Simulation summary

[r2SCAN meta-GGA] ScInNb2O8 (P2): shear modulus (Hill average) = 68.38 GPa, Young's modulus (Hill average) = 182.1 GPa, highest zone-centre vibration of the computed cell = 813.8 cm⁻¹, energy of mixing from InNbO4 and ScNbO4 in the P2/c structure = 3.613 meV/atom, Poisson's ratio (Hill average) = 0.331, longitudinal speed of sound in a polycrystal = 7.019 km/s
[HSE06 hybrid DFT] Y2ZrO3 (I4/mmm): shear modulus (Hill average) = 46.21 GPa, Young's modulus (Hill average) = 126.7 GPa, elastic constant C11 = 257.2 GPa, elastic constant C12 = 190.4 GPa, elastic constant C13 = 61.02 GPa, elastic constant C33 = 336.2 GPa